{"compound": "Si2N2O", "space_group": "Cmc21", "system": "P_Si-P_Si pair, charge -2, C1 symmetry", "method": "DFT (r2SCAN)", "bond length P-N (the shortest at the defect) [Å]": 1.528, "net spin moment [μB]": 0}